[r²SCAN on HSE06 geometries] zinc-blende InP in F-43m, N on P's site next to interstitial H, charge 0, spin 1/2, about C3v symmetry, nucleus: P with 4 In at 2.56 to 2.57 Å, 8.77 Å from the atom with the most spin, mean of 6 alike (remark: the isotropic part lacks core polarization): isotropic ³¹P hyperfine coupling a = 6.67 MHz, axial ³¹P hyperfine coupling b (A∥ = a + 2b) = 0.58 MHz